- Co13Ni10B6 (Fm-3m): r²SCAN V/N 9.6 Å³/atom
- CdMoS2 (P-6m2): r²SCAN bulk modulus 49 GPa
- Na3CoO(CO3)2 (P-1): r2SCAN+U mass per unit volume 2.84 g/cm3, energy relative to competing phases 176 meV atom⁻¹
- MgTiN2 (R-3m): r²SCAN calculated bandgap energy 0.64 eV
- Cu2Zn3S4 (P63/mmc): r2SCAN+rVV10 magnetic moment per atom 0.00 μ_B/atom
- CuFe2O2F4 (P42/mnm): r2SCAN+U+rVV10 magnetic moment per atom 0.00 μ_B/atom
- Ir4Si3 (R-3m): r²SCAN formation energy per atom -0.66 eV per atom
- Cd6TcO8 (Fm-3m): r²SCAN maximum local moment m_max 1.78 μ_B, J_s 0.00 T, E(lowest non-FM order) − E(FM) -10 meV per magnetic atom
- Ti4Mn4Al (P3m1): r²SCAN formation energy per atom -0.18 eV per atom
- CoGaNbO6 (Pna21): r2SCAN+U maximum local moment m_max 0.81 μ_B, J_s 0.00 T, E(lowest non-FM order) − E(FM) -3 meV per magnetic atom
- Ti2RuSi (Cm): r²SCAN formation energy per atom -0.80 eV per atom
- W4B (Pmmn): r²SCAN magnetic moment per atom 0.00 μ_B/atom
- Co7Pt6 (R-3m): r²SCAN magnetic moment per atom 1.24 μ_B/atom
- HfTiCrMn3 (R-3m): r²SCAN mass per unit volume 8.32 g/cm3, energy relative to competing phases 12 meV atom⁻¹, E_coh 4.16 eV per atom, DOS(E_F) 0.48 per eV per atom
- Tl2SrAs2O7 (C2): r²SCAN bulk modulus 41 GPa
- HfV4O6 (Pnma): HSE06 calculated E_g (direct) 3.43 eV, mass per unit volume 6.63 g/cm3, energy relative to competing phases 31 meV atom⁻¹
- Ca6Mg3SiSb2N2 (P-3m1): r2SCAN+rVV10 formation energy per atom -0.84 eV per atom
- Li7Mn9Rh7O32 (P1): r2SCAN+U V/N 10.4 Å³/atom
- Fe2Pd3CuAl6 (P4/mmm): r²SCAN bulk modulus 151 GPa
- AlNb2Ir2Te7 (Pmn21), spin-restricted: r2SCAN+rVV10 V/N 26.1 Å³/atom
- W7Ge (Im-3m): r²SCAN modulus of elasticity in shear 83 GPa, Young's modulus 227 GPa
- PAt3O4 (Pbcn): r2SCAN+rVV10 calculated bandgap energy 0.65 eV
- RhSbS3 (R-3): HSE06 calculated E_g (direct) 0.99 eV, calculated band gap including spin-orbit coupling 0.76 eV
- FeNbTe (F-43m), double counting: fixed, bands: pbesol, kelvin: 600: PBEsol+DMFT at 600 K with a fixed double counting smaller of the magnetic-ion shares of the valence and conduction band edge states in DMFT, taken as 0 when no gap exists or a wide band sets it 0.00 %